Within r2SCAN+U, BaYFe4O7 (P21) is found to have a bulk/shear modulus ratio of 3.09, a compressional wave velocity of 5.70 km s⁻¹, a S-wave velocity V_S of 2.71 km s⁻¹, a mean sound velocity v_m of 3.05 km s⁻¹, a θ_Debye of 378 K and a minimum lattice thermal conductivity κ_min of 1.1 W m-1 K-1. HfCo4Rh (F-43m) was studied in r2SCAN (remark: metallic, and in good metals electrons carry most of the heat), where its bulk/shear modulus ratio equals 2.68, its compressional wave velocity equals 5.27 km s⁻¹, its S-wave velocity V_S equals 2.63 km s⁻¹, its mean sound velocity v_m equals 2.95 km s⁻¹, its θ_Debye equals 376 K and its minimum lattice thermal conductivity κ_min equals 1.1 W m-1 K-1. CoTaS4 (Pmn21) was studied in r2SCAN+rVV10, where its bulk/shear modulus ratio equals 1.75, its compressional wave velocity equals 3.77 km s⁻¹, its S-wave velocity V_S equals 2.15 km s⁻¹, its mean sound velocity v_m equals 2.39 km s⁻¹, its θ_Debye equals 269 K and its minimum lattice thermal conductivity κ_min equals 0.64 W m-1 K-1. La10Si8N3 (P-62m) was studied in r2SCAN (remark: metallic, and in good metals electrons carry most of the heat), where its bulk/shear modulus ratio equals 1.53, its compressional wave velocity equals 4.89 km s⁻¹, its S-wave velocity V_S equals 2.89 km s⁻¹, its mean sound velocity v_m equals 3.20 km s⁻¹, its θ_Debye equals 330 K and its minimum lattice thermal conductivity κ_min equals 0.71 W m-1 K-1.